Ta4GeSi (space group P4/mcc); r²SCAN; imaginary part of the interband dielectric function at 3 eV: 18; imaginary part of the interband dielectric function at 5 eV: 11
CsCl-type ErSb; r2SCAN+rVV10; imaginary part of the interband dielectric function at 0.5 eV: 90; imaginary part of the interband dielectric function at 0.75 eV: 41; imaginary part of the interband dielectric function at 1 eV: 18; imaginary part of the interband dielectric function at 1.25 eV: 9.2; imaginary part of the interband dielectric function at 1.5 eV: 6.5; imaginary part of the interband dielectric function at 2 eV: 5.3